Simulation summary

Formula; Space group; Case; Theory; Remark; Result
MgZnBiSbN₄; No. 7; (001) in-plane biaxial strain of +2%; DFT-PBEsol; -; "median energy of optical transitions 4.107 eV; ΔE vs. the undeformed cell 2.863 meV atom⁻¹; average in-plane stress (tensile positive) 1.767 GPa"
Rb₂TiClBr₅; No. 107; at the lattice parameters of Rb₂ZrClBr₅; DFT-r2SCAN; -; median energy of optical transitions 6.147 eV
magnesium indium sulfide; No. 97; at 4 gigapascals; TM; -; median energy of optical transitions 5.014 eV
LiNbCoAl; F-43m; -2.4% uniaxial strain along [110]; DFT-PBEsol; -; "median energy of optical transitions 2.163 eV; ΔE vs. the undeformed cell 6.179 meV atom⁻¹; uniaxial stress (tension positive) -6.348 GPa"
N; Immm; -; TASK; -; median energy of optical transitions 12.96 eV
Rb₂KCu₃As₂; No. 166; -; DFT-r2SCAN; -; median energy of optical transitions 3.709 eV
calcium hydride fluoride; No. 129; -; HSE06+BSE; -; median energy of optical transitions 7.586 eV
barium hafnium sulfide; No. 148; -; DFT-r2SCAN; -; median energy of optical transitions 6.019 eV
LaAlSiO5; C2/c; -; LAK; -; median energy of optical transitions 11.64 eV
Mg2HgCdTe4; P3m1; on the lattice of Mg2HgZnTe4; DFT-PBEsol; -; median energy of optical transitions 4.216 eV
Ti₂Cl₃Br₃; No. 38; (010) in-plane biaxial strain of +3%; BEEF-vdW; -; "median energy of optical transitions 3.312 eV; ΔE vs. the undeformed cell 6.180 meV atom⁻¹; average in-plane stress (tensile positive) 1.228 GPa"
ruthenium tetroxide; No. 15; uniaxially strained by +1.5% along [100]; r2SCAN+D3(BJ); -; "median energy of optical transitions 4.713 eV; ΔE vs. the undeformed cell 0.291 meV atom⁻¹; uniaxial stress (tension positive) 0.442 GPa"
cubic double perovskite strontium aluminum tantalate; -; -; DFT-PBEsol; -; median energy of optical transitions 8.670 eV
NaClF6; R-3; -; HSE06+BSE; -; median energy of optical transitions 8.892 eV
AgAlO2; P63/mmc; +1.2% biaxial strain in the (11-20) plane; TPSS; -; "median energy of optical transitions 4.676 eV; ΔE vs. the undeformed cell 3.841 meV atom⁻¹; average in-plane stress (tensile positive) 4.747 GPa"
calcium nitride; No. 194; -; G0W0+BSE; -; median energy of optical transitions 4.007 eV
Ba3SnO4; Amm2; -; Hartree-Fock; -; median energy of optical transitions 15.05 eV
CaZrNb2O8; I-4m2; -; DFT-PBEsol; -; median energy of optical transitions 7.424 eV
germanium monoxide; No. 51; -; mBEEF; doubtful; median energy of optical transitions 1.176 eV
K2SrPbSi2O7; P3; on the lattice of K2SrPbGe2O7; DFT-PBEsol; -; median energy of optical transitions 8.465 eV
CdHfF₆; No. 225; -; mTASK; -; median energy of optical transitions 16.04 eV
Sr2ZnWO6; I4/m; -; DFT-PBEsol; -; median energy of optical transitions 7.257 eV
KTlBa2Br6; R3; -; DFT-PBEsol; -; median energy of optical transitions 7.201 eV
SrCuSeF; No. 129; (001) in-plane biaxial strain of +1.5%; DFT-PBEsol; -; "median energy of optical transitions 5.049 eV; ΔE vs. the undeformed cell 2.276 meV atom⁻¹; average in-plane stress (tensile positive) 1.470 GPa"
AgCuSO₄; No. 82; -; DFT-r2SCAN; -; median energy of optical transitions 9.181 eV
CaSeF₆; No. 12; -; DFT-PBEsol; -; median energy of optical transitions 8.388 eV
lead sulfide; No. 63; at 4 gigapascals; DFT-HSE06; -; median energy of optical transitions 3.775 eV
BaCaAl₄O₈; No. 6; -; DFT-PBEsol; -; median energy of optical transitions 11.04 eV
ε-bismuth oxide; No. 56; +2% strain along the [100] axis, no transverse cell relaxation; DFT-r2SCAN; -; median energy of optical transitions 6.361 eV
Cd₅ZnSSe₅; No. 156; -; DFT-PBEsol; -; median energy of optical transitions 4.559 eV
magnesium indium selenide; No. 97; at 4 gigapascals; TM; -; median energy of optical transitions 3.950 eV
tetragonal SrSnO3; I4/mcm; at 6 GPa; DFT (LDA); -; median energy of optical transitions 8.995 eV